Within ωB97M-V/SMD//B3LYP-D4, the second transition state for Si–O bond breaking in SiO2 wet etching by aqueous F⁻ (cluster model Si(OH)2F-OSiH3) (6 further explicit waters, etchant at 1 mol/L, associative path; at this point: Si-O breaks) is found to have a Si-O Wiberg bond order (bond to the leaving group) of 0.13, an intrinsic atomic orbital charge on the central Si of 2.01 e and an intrinsic atomic orbital charge on the leaving O of -1.04 e.
Within ωB97M-V/SMD//B3LYP-D4, the first transition state in the aqueous cleavage of the Si-O bond of SiF3-OTi(OH)3 (a cluster model of a silicate of Ti) by HF2⁻ (3 further explicit waters, etchant at 1 mol/L, associative path; at this point: Si-F forms and H transfer) is found to have a Si-O Wiberg bond order (bond to the leaving group) of 0.89, an intrinsic atomic orbital charge on the central Si of 2.06 e, an intrinsic atomic orbital charge on the leaving O of -0.97 e and a Si-F Wiberg bond order (forming bond) of 0.13.
Within ωB97M-V/SMD//B3LYP-D4, the intermediate in the aqueous cleavage of the Si-O bond of Si(OH)2-O in the ring Si(OH)2O(SiH2O)2 (a cluster model of strained SiO2) by HF with H3PO4 (3 further explicit waters, etchant at 1 mol/L, its parts already together, associative path; at this point: adduct) is found to have a Si-O Wiberg bond order (bond to the leaving group) of 0.51, an intrinsic atomic orbital charge on the central Si of 1.90 e, an intrinsic atomic orbital charge on the leaving O of -1.01 e and a Si-F Wiberg bond order (new bond) of 0.48.
the first transition state in the aqueous cleavage of the Si-O bond of Si(OH)2-O in the ring Si(OH)2O(SiH2O)2 (a cluster model of strained SiO2) by HF2⁻ with NH4⁺ (3 further explicit waters, etchant at 1 mol/L, its parts already together, associative path; at this point: Si-F forms and H transfer) was studied in ωB97M-V/SMD//B3LYP-D4, where its Si-O Wiberg bond order (bond to the leaving group) equals 0.69, its intrinsic atomic orbital charge on the central Si equals 1.90 e, its intrinsic atomic orbital charge on the leaving O equals -1.02 e and its Si-F Wiberg bond order (forming bond) equals 0.21.
Within ωB97M-V/SMD//B3LYP-D4, the third intermediate in the aqueous cleavage of the Si-O bond of SiF3-OSi(OH)3 (a cluster model of SiO2) by H2O2 (keeping its O-O bond) (3 further explicit waters, etchant at 1 mol/L, associative path; at this point: adduct) is found to have a Si-O Wiberg bond order (bond to the leaving group) of 0.33, an intrinsic atomic orbital charge on the central Si of 1.96 e and an intrinsic atomic orbital charge on the leaving O of -0.84 e.
Within ωB97M-V/SMD//B3LYP-D4, the fourth transition state in the aqueous cleavage of the Si-O bond of SiF3-OGa(OH)2(H2O) (a cluster model of a silicate of Ga) by OH⁻ (3 further explicit waters, etchant at 1 mol/L, associative path; at this point: Si-O breaks and H transfer) (remark: the vibrations don't confirm a saddle) is found to have a Si-O Wiberg bond order (bond to the leaving group) of 0.06, an intrinsic atomic orbital charge on the central Si of 2.09 e and an intrinsic atomic orbital charge on the leaving O of -0.87 e.
the first transition state in the aqueous cleavage of the Si-O bond of Si(OH)2-O in the ring Si(OH)2O(SiH2O) (a cluster model of strained SiO2) by OH⁻ with N(CH3)4⁺ (3 further explicit waters, etchant at 1 mol/L, its parts already together, associative path; at this point: Si-O forms and 2 H transfers) was studied in ωB97M-V/SMD//B3LYP-D4, where its Si-O Wiberg bond order (bond to the leaving group) equals 0.51, its intrinsic atomic orbital charge on the central Si equals 1.83 e, its intrinsic atomic orbital charge on the leaving O equals -1.07 e and its Si-O Wiberg bond order (forming bond) equals 0.40.
the second intermediate in the aqueous cleavage of the Si-O bond of SiF3-OAl(OH)3⁻ (a cluster model of a silicate of Al) by HF2⁻ (3 further explicit waters, etchant at 1 mol/L, associative path; at this point: adduct) was studied in ωB97M-V/SMD//B3LYP-D4 (remark: continuum solvation is poor at so high a charge), where its Si-O Wiberg bond order (bond to the leaving group) equals 0.45, its intrinsic atomic orbital charge on the central Si equals 1.99 e and its intrinsic atomic orbital charge on the leaving O equals -0.87 e.